Calculated properties

When a regular As-As bond with added H near the interface of Al2O3 on As-terminated In0.5Ga0.5As(001) (1.2 Å into the In0.5Ga0.5As from interface 1, the upper As-terminated (001) face of In0.5Ga0.5As against Al2O3) is calculated with HSE06 hybrid DFT (remark: one site in one model; this method missed its lab check), the isotropic As-75 hyperfine coupling of the atom with the most spin (charge state +2) is 101.5 MHz.